First-principles data

GeSi<sub>7</sub> (space group P-43m), +2% [111] uniaxial strain, lateral dimensions fixed | PBE | strain energy: 4.511 meV/atom | uniaxial stress σ (positive in tension): 3.492 GPa
VTa<sub>3</sub>O<sub>10</sub> (space group Amm2), under biaxial strain of +1.6% in the (001) plane | PET-OMAD-S (machine-learned potential) | strain energy: 4.440 meV/atom | mean in-plane stress σ<sub>∥</sub> (positive = tensile): 2.702 GPa
Zn<sub>2</sub>EuGe<sub>2</sub> (space group P4/nmm), +3% shear deformation between [110] and [001] | CHGNet 0.3.0 (machine-learned potential) | strain energy: 0.117 meV/atom | τ: 0.190 GPa
MoWO<sub>6</sub> (space group I4/mmm), under biaxial strain of -0.75% in the (100) plane | SevenNet-l3i5 (machine-learned potential) | strain energy: 1.970 meV/atom | mean in-plane stress σ<sub>∥</sub> (positive = tensile): -2.953 GPa
InGa5AlSb7 (space group R3m), +1.6% biaxial strain in the (10-10) plane | PET-MAD-S 1.6 (machine-learned potential) | strain energy: 4.483 meV/atom | mean in-plane stress σ<sub>∥</sub> (positive = tensile): 1.473 GPa
ZnMg<sub>3</sub>O<sub>4</sub> (space group Cmmm), (001) plane strained biaxially by +2.4%, remaining dimensions unchanged | PBE | strain energy: 12.62 meV/atom | mean in-plane stress σ<sub>∥</sub> (positive = tensile): 8.189 GPa
Zr<sub>2</sub>LaRbO<sub>6</sub> (space group Amm2), (001) plane strained biaxially by +2.4%, remaining dimensions unchanged | PBE | strain energy: 16.54 meV/atom | mean in-plane stress σ<sub>∥</sub> (positive = tensile): 7.420 GPa
Al<sub>3</sub>Ga<sub>4</sub>InN<sub>8</sub> (space group Cm), under uniaxial strain of +3% in the [001] direction | SevenNet-0 (machine-learned potential) | strain energy: 7.831 meV/atom | uniaxial stress σ (positive in tension): 7.172 GPa
BiInSe3, sheet, -1.6% biaxial strain in its plane | PBE | strain energy: 4.186 meV/atom | avg. in-plane σ<sub>2D</sub> (tension > 0): -1.487 N/m
TaW2SnSe3S5 (space group P3m1), +2.4% biaxial strain in the (0001) plane, other dimensions held | vdW-DF-cx (remark: doubtful: it includes the strain energy of another functional's geometry) | strain energy: 10.71 meV/atom
cubic perovskite BTO, +2.25% shear deformation between [110] and [001] | PBE (remark: doubtful: it includes the strain energy of another functional's geometry) | strain energy: 2.560 meV/atom
cubic perovskite STO, +2.25% shear deformation between [110] and [001] | r2SCAN | strain energy: 2.297 meV/atom | τ: 2.744 GPa
VTaSi<sub>4</sub> (space group P2), (001) plane strained biaxially by +3%, remaining dimensions unchanged | LDA (remark: doubtful) | strain energy: 35.68 meV/atom
TaNb3As2P2 (space group Cm), -1% biaxial strain in the (001) plane | PET-OMat-S (machine-learned potential) | strain energy: 2.667 meV/atom | mean in-plane stress σ<sub>∥</sub> (positive = tensile): -2.596 GPa
zinc-blende GaN (space group F-43m), +2.25% uniaxial strain along [111] | GFN1-xTB (tight binding) | strain energy: 3.357 meV/atom | uniaxial stress σ (positive in tension): 3.679 GPa
low quartz (silica), under uniaxial strain of +1% in the [11-20] direction | PBEsol | strain energy: 0.115 meV/atom | uniaxial stress σ (positive in tension): 0.676 GPa
arsenic(V) oxide (As<sub>2</sub>O<sub>5</sub>) (space group Fdd2), (100) plane strained biaxially by +2.4%, remaining dimensions unchanged | PBEsol | strain energy: 1.885 meV/atom | mean in-plane stress σ<sub>∥</sub> (positive = tensile): 1.134 GPa
beta-cesium lead triiodide, under biaxial strain of -4.5% in the (001) plane | PBEsol | strain energy: 24.48 meV/atom | mean in-plane stress σ<sub>∥</sub> (positive = tensile): -2.111 GPa
bismuth scandate (BiScO<sub>3</sub>) (space group Pnma), +3% [100] uniaxial strain, lateral dimensions fixed | PBEsol | strain energy: 8.484 meV/atom | uniaxial stress σ (positive in tension): 7.292 GPa
HgCdSTe (space group R3m), under biaxial strain of +3% in the (0001) plane | PBE | strain energy: 11.15 meV/atom | mean in-plane stress σ<sub>∥</sub> (positive = tensile): 1.845 GPa
LiInO (space group P4/mmm), (001) plane strained biaxially by +1.5%, remaining dimensions unchanged | MACE-MPA-0 (machine-learned potential) | strain energy: 2.536 meV/atom | mean in-plane stress σ<sub>∥</sub> (positive = tensile): 1.904 GPa
Ti<sub>2</sub>PbBaO<sub>6</sub> (space group Pmm2), under biaxial strain of +3% in the (100) plane | r2SCAN (remark: doubtful: it relaxed to a cell whose proportions differ from the given one's by over 8%) | strain energy: 11.24 meV/atom | mean in-plane stress σ<sub>∥</sub> (positive = tensile): 4.467 GPa
NbHf<sub>2</sub>ZrN<sub>4</sub> (space group Cmmm), +2.4% [010] uniaxial strain, lateral dimensions fixed | MACE-MPA-0 (machine-learned potential) | strain energy: 9.795 meV/atom | uniaxial stress σ (positive in tension): 10.72 GPa
MoSeTe, sheet, +2.4% uniaxial strain in its plane, at right angles to a shortest lattice vector, other dimensions held | Stillinger-Weber (force field) | strain energy: 5.742 meV/atom | uniaxial membrane stress (negative in compression): 2.208 N/m